Computed values

With r2SCAN, we obtain for intermetallic TiNb(110) in I4/mmm, #139 (4.9 Å thick film) an average DOS within approximately ±0.2 eV of the Fermi level of 1.227 states/eV per atom. Calculations on intermetallic TiTa in P4/nmm, #129 with PBEsol yield an average DOS within approximately ±0.2 eV of the Fermi level of 1.790 states/eV per atom and a mean magnitude of the group velocity on the Fermi surface of 3.367 10⁵ m/s. Calculations on a (101)-oriented surface of BaIr₂B₂ (barium iridium boride) in I4/mmm, #139 (11.1 Å thick film) with rSCAN yield an average DOS within approximately ±0.2 eV of the Fermi level of 0.425 states/eV per atom. Calculations on a (001)-oriented surface of W₂P₃ (tungsten phosphide) in C2/m, #12 (7.6 Å thick film) with HSE06 yield an average DOS within approximately ±0.2 eV of the Fermi level of 0.435 states/eV per atom. With r²SCAN+D3(BJ)-ATM, we obtain for a (100)-oriented surface of La₄Sn₂O (lanthanum tin oxide) in I4/mmm, #139 (12.1 Å thick film) an average DOS within approximately ±0.2 eV of the Fermi level of 1.067 states/eV per atom. Calculations on the (111) surface of Rb2NbCl6 in Fm-3m (11.5 Å film) with r²SCAN+SOC yield an average DOS within approximately ±0.2 eV of the Fermi level of 1.190 states/eV per atom. With PBEsol, we obtain for a (10-10)-oriented surface of BaNi₂Ge (barium nickel germanide) in P6₃/mmc, #194 (7.1 Å thick film) (remark: doubtful) an average DOS within approximately ±0.2 eV of the Fermi level of 0.738 states/eV per atom. With PBEsol, we obtain for intermetallic TiV₃ in P4/nmm, #129 an average DOS within approximately ±0.2 eV of the Fermi level of 1.728 states/eV per atom. Calculations on a (001) slab of InSe (indium selenide) (about 9 Å thick, with aluminum in place of the outermost indium) with rMS-RPBEl yield an average DOS within approximately ±0.2 eV of the Fermi level of 0.441 states/eV per atom. Calculations on the (001) surface of Ba3Au4Cu2 in C2/m (8.7 Å film) with r²SCAN+SOC (remark: doubtful) yield an average DOS within approximately ±0.2 eV of the Fermi level of 0.328 states/eV per atom. With SCAN+rVV10, we obtain for the (11-20) surface of ZrInSeS in R3m (7.2 Å film) an average DOS within approximately ±0.2 eV of the Fermi level of 0.408 states/eV per atom. With SCAN+rVV10, we obtain for Zr2MoAu in P4/mmm an average DOS within approximately ±0.2 eV of the Fermi level of 0.740 states/eV per atom and a mean magnitude of the group velocity on the Fermi surface of 4.171 10⁵ m/s.